PBEsol on r²SCAN geometries gives the point defect Os_W in cubic WN (space group Pm-3m, no. 221) (rich limits from the elemental reference phases or the onset of spontaneous vacancy formation, neglecting secondary compound phases) (remark: not checked against measurements) a heat of solution of bulk osmium at the W-rich limit of 1.75 eV and a heat of solution of bulk osmium at the N-rich limit of 0.66 eV.
PBEsol on r²SCAN geometries gives the point defect Ta_Mo in orthorhombic Mo2C (space group Pbcn, no. 60) (remark: not checked against measurements) a solution energy of Ta relative to bulk Ta and bulk Mo of -0.76 eV.
PBE0-D3(BJ) on r²SCAN+rVV10 geometries gives one CO2 molecule in amorphous GeSe2 (at one cell's lowest site, centred 3.47 Å from the nearest atom of the undisturbed glass, closest contact O to Se 3.31 Å) (remark: not checked against measurements; a learned potential made the glass) an insertion energy (from the gas phase, negative when bound) of -0.46 eV.
r²SCAN+rVV10 on r²SCAN geometries gives interstitial Rh in amorphous GeSe (q = -1, midgap Fermi level, mean over the most stable site in each supercell) (remark: not checked against measurements; a learned potential made the glass; charge or spin leaves the guest in some cells) an incorporation energy with respect to bulk Rh of -0.85 eV and an E_sol vs. isolated Rh atom of -6.64 eV.
PBEsol on r²SCAN geometries gives an extra Rh atom in amorphous As2Se3 (charge 0, mean over cells' lowest sites) (remark: not checked against measurements; a learned potential made the glass; the guest binds to a flaw of the glass in some cells) an incorporation energy with respect to bulk Rh of -0.49 eV and an E_sol vs. isolated Rh atom of -7.17 eV.
PBEsol on r²SCAN geometries predicts that an extra tin atom in phosphosilicate glass with a 1:8 P-to-Si ratio (q = 0, average of the lowest-energy sites of the cells) (remark: not checked against measurements; the glass is a bond-switching model) has an incorporation energy with respect to bulk Sn of 1.44 eV and an E_sol vs. isolated Sn atom of -2.13 eV.
DD-PBE0 on r²SCAN geometries predicts that interstitial La in amorphous ZrSiO4 (q = +3, midgap Fermi level, mean over the most stable site in each supercell) (remark: not checked against measurements; a learned potential made the glass) has an E_sol vs. isolated La atom of -10.32 eV.
PBEsol on r²SCAN geometries gives the point defect Bi_Si in tetragonal WSi2 (space group I4/mmm, no. 139) (remark: not checked against measurements; may not be converged with the cell's size) a solution energy of Bi relative to bulk Bi and bulk Si of 4.48 eV.
r2SCAN gives Ni on Nb's site in NbAl3 (space group I4/mmm) (rich limits set by the pure elements or spontaneous vacancies, ignoring other compounds) (remark: not checked against measurements) a heat of solution of bulk nickel at the Nb-rich limit of 1.65 eV and a heat of solution of bulk nickel at the Al-rich limit of -0.27 eV.
RPBE on r²SCAN geometries predicts that Cd on Co's site in CoSi2 (space group Fm-3m) (remark: not checked against measurements) has a solution energy of Cd relative to bulk Cd and bulk Co of 3.85 eV.
RPBE on r²SCAN geometries predicts that the point defect Mn_Ti in hexagonal Ti3SiC2 (space group P63/mmc, no. 194) (energetically preferred site among the inequivalent ones) (remark: not checked against measurements) has a solution energy of Mn relative to bulk Mn and bulk Ti of 1.72 eV.
RPBE on r²SCAN geometries predicts that Fe on Mo's site in MoN (space group Pnma) (rich limits set by the pure elements or spontaneous vacancies, ignoring other compounds) (remark: not checked against measurements; the perfect host can distort, which makes this less sure) has a heat of solution of bulk iron at the Mo-rich limit of 0.98 eV and a heat of solution of bulk iron at the N-rich limit of 0.54 eV.
PBEsol on r²SCAN geometries predicts that the point defect Cd_Al in cubic RhAl (space group Pm-3m, no. 221) (remark: not checked against measurements) has a solution energy of Cd relative to bulk Cd and bulk Al of 1.99 eV.
HSE06 on r²SCAN geometries gives interstitial Rh in amorphous GeO2 (q = +1, midgap Fermi level, mean over the most stable site in each supercell) (remark: not checked against measurements; a learned potential made the glass) an E_sol vs. isolated Rh atom of -3.36 eV.
PBEsol on r²SCAN geometries gives In on Nb's site in NbB2 (space group P6/mmm) (remark: not checked against measurements) a solution energy of In relative to bulk In and bulk Nb of 5.54 eV.
HSE06 on r²SCAN geometries gives interstitial In in amorphous La2O3 (q = +2, midgap Fermi level, mean over the most stable site in each supercell) (remark: not checked against measurements; a learned potential made the glass; an electronic state is unsure; the glass settled further in some cells; this method may prefer other sites) an E_sol vs. isolated In atom of -2.05 eV.
RPBE on r²SCAN geometries predicts that the point defect Ge_C in hexagonal MoC (space group P-6m2, no. 187) (remark: not checked against measurements) has a heat of solution of germanium (references: bulk Ge, diamond-phase carbon) of 3.85 eV.
HSE06 on r²SCAN geometries predicts that interstitial Mo in amorphous MgAl2O4 (q = +2, midgap Fermi level, mean over the most stable site in each supercell) (remark: not checked against measurements; a learned potential made the glass) has an E_sol vs. isolated Mo atom of -2.66 eV.
optB86b-vdW on r²SCAN geometries gives the point defect Al_Si in cubic RuSi (space group Pm-3m, no. 221) (rich limits from the elemental reference phases or the onset of spontaneous vacancy formation, neglecting secondary compound phases) (remark: not checked against measurements) a heat of solution of bulk aluminum at the Ru-rich limit of -1.26 eV and a heat of solution of bulk aluminum at the Si-rich limit of -0.66 eV.
r2SCAN gives Ru on Al's site in Ni2Al3 (space group P-3m1) (the lowest of the inequivalent sites, rich limits set by the pure elements or spontaneous vacancies, ignoring other compounds) (remark: not checked against measurements) a heat of solution of bulk ruthenium at the Ni-rich limit of 1.05 eV and a heat of solution of bulk ruthenium at the Al-rich limit of 2.11 eV.
optB86b-vdW on r²SCAN geometries predicts that the point defect Mg_Al in cubic IrAl (space group Pm-3m, no. 221) (remark: not checked against measurements) has a solution energy of Mg relative to bulk Mg and bulk Al of 0.22 eV.
PBEsol on rescaled r²SCAN geometries predicts that the V_Nb–C complex in hexagonal NbSi2 (space group P6222, no. 180) (4 Si around C, vacancy creation plus C insertion, diamond and elemental Nb reservoirs) (remark: not checked against measurements) has a heat of solution without zero-point correction of 5.76 eV.
r²SCAN+rVV10 on rescaled r²SCAN geometries predicts that the V_Al–S complex in cubic PtAl2 (space group Fm-3m, no. 225) (S coordinated by 4 Pt and 6 Al, vacancy formation energy included, S referenced to S2 gas and removed Al to elemental Al) (remark: not checked against measurements) has a heat of solution without zero-point correction of 0.76 eV and a ZPE-corrected solution energy (ZPE from r2SCAN) of 0.77 eV.
PBEsol on r²SCAN geometries gives the point defect Re_Nb in cubic NbC (space group Fm-3m, no. 225) (remark: not checked against measurements; the ideal crystal is unstable in this method) a solution energy of Re relative to bulk Re and bulk Nb of 2.67 eV.
RPBE on rescaled r²SCAN geometries predicts that the V_Si–N complex in hexagonal VSi2 (space group P6222, no. 180) (N coordinated by 1 Si and 3 V, vacancy formation energy included, N referenced to N2 gas and removed Si to elemental Si) (remark: not checked against measurements) has a heat of solution without zero-point correction of 2.83 eV and a ZPE-corrected solution energy (ZPE from r2SCAN) of 2.84 eV.
DD-PBE0 on r²SCAN geometries predicts that an extra Bi atom in porous organosilicate glass (SiCOH) with two methyl groups to three Si (charge +2, Fermi level at mid-gap, mean over cells' lowest sites) (remark: not checked against measurements; the glass is a bond-switching model) has an E_sol vs. isolated Bi atom of 1.96 eV.
r2SCAN predicts that the point defect S_i in orthorhombic TiSi (space group Pnma, no. 62) (S incorporated from H2S with loss of H2, at its preferred site coordinated to 4 Ti and 4 Si) (remark: not checked against measurements) has a heat of solution without zero-point correction of 3.25 eV and a zero-point-corrected energy of solution ΔE_sol of 3.18 eV.
PBEsol on r²SCAN geometries predicts that the point defect Ir_Ru in cubic RuAl (space group Pm-3m, no. 221) (remark: not checked against measurements) has a solution energy of Ir relative to bulk Ir and bulk Ru of -0.85 eV.
PBEsol on r²SCAN geometries gives Sb on Ta's site in Ta2C (space group P-3m1) (rich limits set by the pure elements or spontaneous vacancies, ignoring other compounds) (remark: not checked against measurements) a heat of solution of bulk antimony at the Ta-rich limit of 3.76 eV and a heat of solution of bulk antimony at the C-rich limit of 2.76 eV.
rev-vdW-DF2 on r²SCAN+rVV10 geometries gives one Ne atom in MgSiO3 glass (deepest energy well in a single cell, centered 2.62 Å from the closest atom of the undisturbed matrix, with a closest contact of 2.71 Å between Ne and O) (remark: not checked against measurements; a learned potential made the glass) an insertion energy (from the gas phase, negative when bound) of 0.11 eV.
r²SCAN+rVV10 predicts that one NO molecule in standard-density a-SiO2 network prepared by the bond-switch technique (most favorable site in one cell, center to nearest glass atom 3.2 Å before insertion, shortest contact after insertion 3.16 Å for O–O) (remark: not checked against measurements; the glass is a bond-switching model; the search can miss sites where the gas takes an electron or reacts) has an insertion energy (from the gas phase, negative when bound) of -0.32 eV and a zero-point correction to the dissolution energy of 0.02 eV.
r2SCAN predicts that the point defect Sc_Ti in orthorhombic TiSi2 (space group Cmcm, no. 63) (remark: not checked against measurements) has a solution energy of Sc relative to bulk Sc and bulk Ti of 0.21 eV.